Calculated properties

compound	symmetry	case	method	remark	result
Na$_{2}$BaMgP$_{2}$O$_{8}$	P-3	(0001) in-plane biaxial strain of -1.5%	DFT (PBE)	-	strain-induced change in total energy 3.769 meV per atom; mean in-plane stress σ$_{∥}$ (positive = tensile) -3.011 GPa
CuAu-ordered Ga$_{0.5}$Al$_{0.5}$As	-	-1.5% strain applied along the [100] axis	GFN1-xTB (tight binding)	-	strain-induced change in total energy 1.321 meV per atom; axial stress under uniaxial loading (tensile positive) -1.253 GPa
ordered MoSe$_{0.5}$S$_{1.5}$	-	sheet, isotropic in-plane strain of +0.8%	GFN1-xTB (tight binding)	-	strain-induced change in total energy 1.297 meV per atom; mean in-plane 2D stress (positive = tensile) 0.814 N/m
NiAs-type NiTe	P6$_{3}$/mmc	(0001) in-plane biaxial strain of +0.5%	MACE-MPA-0 (machine-learned potential)	-	strain-induced change in total energy 0.491 meV per atom; mean in-plane stress σ$_{∥}$ (positive = tensile) 0.836 GPa
ordered Ge$_{0.75}$Si$_{0.25}$	P-6m2	+1% strain applied along the [0001] axis	DFT (PBE)	-	strain-induced change in total energy 1.037 meV per atom; axial stress under uniaxial loading (tensile positive) 1.453 GPa
wurtzite H$_{4}$NF	-	+6.75% shear deformation between [1-100] and [0001]	DFT (PBE)	-	strain-induced change in total energy 0.762 meV per atom; τ 0.341 GPa
CsCdI$_{2}$Br	Pmmm	-1.2% strain applied along the [010] axis	PET-MAD-S 1.6 (machine-learned potential)	-	strain-induced change in total energy 0.688 meV per atom; axial stress under uniaxial loading (tensile positive) -0.486 GPa
B1 AlN	-	+2% strain applied along the [111] axis	MEAM (force field)	-	strain-induced change in total energy 6.383 meV per atom; axial stress under uniaxial loading (tensile positive) 11.85 GPa
Ge$_{2}$Bi$_{2}$SeTe$_{4}$	Cm	(001) in-plane biaxial strain of +2%	DFT (PBEsol)	-	strain-induced change in total energy 5.792 meV per atom; mean in-plane stress σ$_{∥}$ (positive = tensile) 1.557 GPa
InGaSeTe	Ima2	(001) in-plane biaxial strain of +2%	MACE-MPA-0 (machine-learned potential)	-	strain-induced change in total energy 3.537 meV per atom; mean in-plane stress σ$_{∥}$ (positive = tensile) 0.927 GPa
HInO$_{2}$	Pmn2$_{1}$	-1.5% strain applied along the [001] axis	DFT (PBEsol)	-	strain-induced change in total energy 1.320 meV per atom; axial stress under uniaxial loading (tensile positive) -2.637 GPa
Li$_{3}$Bi	P6$_{3}$/mmc	+1.6% strain applied along the [11-20] axis	PET-OMat-S (machine-learned potential)	-	strain-induced change in total energy 0.984 meV per atom; axial stress under uniaxial loading (tensile positive) 0.923 GPa
ordered ZnS$_{0.5}$Se$_{0.5}$	P-4m2	(001) in-plane biaxial strain of -2.4%	DFT (PBEsol)	-	strain-induced change in total energy 6.976 meV per atom; mean in-plane stress σ$_{∥}$ (positive = tensile) -2.206 GPa
wurtzite MgTe	P63mc	+1% biaxial strain in the (0001) plane	PET-OMat-S (machine-learned potential)	-	strain-induced change in total energy 1.310 meV per atom; mean in-plane stress σ$_{∥}$ (positive = tensile) 0.605 GPa
PbO	Pmn2$_{1}$	(010) in-plane biaxial strain of +1.5%	r2SCAN+rVV10	-	strain-induced change in total energy 1.682 meV per atom; mean in-plane stress σ$_{∥}$ (positive = tensile) 1.196 GPa
layered Li$_{2}$MnO$_{3}$	C2/m	-0.75% strain applied along the [100] axis	MACE-MPA-0 (machine-learned potential)	not the ground state	strain-induced change in total energy 0.367 meV per atom; axial stress under uniaxial loading (tensile positive) -1.806 GPa